{"formula": "Li2SiO3", "sg": "Cmc2_1", "xc": "a photodiode's simulation (drift-diffusion, with HSE06's gap and AMSET on r²SCAN's bands)", "efficiency-bandwidth product [GHz]": 0.00, "photodiode quantum efficiency (QE) at 193 nm [%]": 0.00}
{"formula": "wollastonite (CaSiO3)", "sg": "P-1", "xc": "a photodiode's simulation (drift-diffusion, with HSE06's gap and AMSET on r²SCAN's bands)", "efficiency-bandwidth product [GHz]": 0.00, "photodiode quantum efficiency (QE) at 193 nm [%]": 0.00}
{"formula": "BeZnSi2P4", "sg": "I-4", "xc": "a photodiode's simulation (drift-diffusion, with HSE06's gap and carriers and r²SCAN's spectrum)", "efficiency-bandwidth product [GHz]": 0.00, "photodiode quantum efficiency (QE) at 940 nm [%]": 0.00}
{"formula": "MgB9N", "sg": "R-3m", "xc": "a photodiode's simulation (drift-diffusion, with HSE06's gap and AMSET on r²SCAN's bands)", "efficiency-bandwidth product [GHz]": 0.00, "photodiode quantum efficiency (QE) at 580 nm [%]": 0.00}
{"formula": "Pb2YSbO6", "sg": "C2/c", "xc": "a photodiode's simulation (drift-diffusion, with HSE06's gap and carriers and r²SCAN+rVV10's spectrum)", "efficiency-bandwidth product [GHz]": 0.00}
{"formula": "Ba2CeAg2S5", "sg": "C2/m", "xc": "a photodiode's simulation (drift-diffusion, with HSE06's gap and carriers and r²SCAN+rVV10's spectrum)", "efficiency-bandwidth product [GHz]": 0.00, "photodiode quantum efficiency (QE) at 850 nm [%]": 0.00}
{"formula": "NaCaBiF6", "sg": "P3", "xc": "a photodiode's simulation (drift-diffusion, with HSE06's gap and AMSET on r²SCAN's bands)", "efficiency-bandwidth product [GHz]": 0.00, "photodiode quantum efficiency (QE) at 355 nm [%]": 0.00}
{"formula": "ordered Ge0.5Si0.5O2", "sg": "I-4", "xc": "a photodiode's simulation (drift-diffusion, with HSE06's gap and AMSET on r²SCAN's bands)", "efficiency-bandwidth product [GHz]": 0.00, "photodiode quantum efficiency (QE) at 193 nm [%]": 0.00}
{"formula": "MgGaON", "sg": "Pca2_1", "xc": "a photodiode's simulation (drift-diffusion, with HSE06's gap and AMSET on r²SCAN's bands)", "efficiency-bandwidth product [GHz]": 0.00, "photodiode quantum efficiency (QE) at 405 nm [%]": 0.00}
{"formula": "monoclinic GaTe", "sg": "C2/m", "xc": "a photodiode's simulation (drift-diffusion, with HSE06's gap and carriers and r²SCAN+rVV10's spectrum)", "efficiency-bandwidth product [GHz]": 0.00, "photodiode quantum efficiency (QE) at 940 nm [%]": 0.00}
{"formula": "BeGeN2", "sg": "Pna2_1", "xc": "a photodiode's simulation (drift-diffusion, with HSE06's gap and carriers and r²SCAN's spectrum)", "efficiency-bandwidth product [GHz]": 0.00}
{"formula": "Bi2SiO5", "sg": "Cmc21", "xc": "a photodiode's simulation (drift-diffusion, with HSE06's gap and AMSET on r²SCAN's bands)", "efficiency-bandwidth product [GHz]": 0.00, "photodiode quantum efficiency (QE) at 580 nm [%]": 0.00}
{"formula": "SrSnS3", "sg": "Pnma", "xc": "a photodiode's simulation (drift-diffusion, with HSE06's gap and AMSET on r²SCAN's bands)", "efficiency-bandwidth product [GHz]": 0.00, "photodiode quantum efficiency (QE) at 670 nm [%]": 0.00}
{"formula": "Ca2HfO4", "sg": "Pbam", "xc": "a photodiode's simulation (drift-diffusion, with HSE06's gap and AMSET on r²SCAN's bands)", "efficiency-bandwidth product [GHz]": 0.00, "photodiode quantum efficiency (QE) at 266 nm [%]": 0.00}
{"formula": "SrLa2Te4", "sg": "I-42d", "xc": "a photodiode's simulation (drift-diffusion, with HSE06's gap and carriers and r²SCAN+rVV10's spectrum)", "efficiency-bandwidth product [GHz]": 0.00, "photodiode quantum efficiency (QE) at 850 nm [%]": 0.00}
{"formula": "tetragonal BaMoO4", "xc": "a photodiode's simulation (drift-diffusion, with HSE06's gap and AMSET on r²SCAN's bands)", "efficiency-bandwidth product [GHz]": 0.00, "photodiode quantum efficiency (QE) at 248 nm [%]": 0.00}